According to rev-vdW-DF2, the reaction Co(CH3N(CH2)CH2CH2N(CH3)CH3)* → Co* + CH3N(CH2)CH2CH2N(CH3)CH3* on Al/Co-terminated CoAl(110) precovered with 4.4 AlCl per nm² (0.91 nm² cell) (remark: a lower path may have been missed; DFT didn't follow the whole path) has a Co-N distance in the transition state (breaking bond) of 3.05 Å, a magnitude of the transition state's imaginary frequency (rigid slab) of 86 cm-1, a net Bader charge on the adsorbate in the transition state of -1.06 e and a zero-point correction to the forward barrier of -0.09 eV.